C₃NbTaV (space group #107)
functional: DFT (PBEsol)
elastic stiffness constant C33: 648.1 GPa
elastic stiffness constant C44: 174.3 GPa
directionally averaged bare plasma frequency: 5.726 eV
unscreened plasma energy in the basal plane: 6.571 eV
intraband plasma energy for polarisation parallel to the c axis: 3.462 eV
bulk resistivity × MFP, directional mean: 8.844 10⁻¹⁶ Ω m²